Simulation summary

At the rev-vdW-DF2 level, the reaction Ir(cod)(Cp)* → Ir(cod)* + (Cp)* on Ir(111) precovered with 7.4 O per nm² (1.61 nm² cell, cod: 1,5-cyclooctadiene) (remark: DFT didn't follow the whole path) shows a Ir-C distance in the transition state (breaking bond) of 2.97 Å, a magnitude of the transition state's imaginary frequency (rigid slab) of 84 cm-1, a net Bader charge on the adsorbate in the transition state of 0.85 e and a zero-point correction to the forward barrier of -0.04 eV.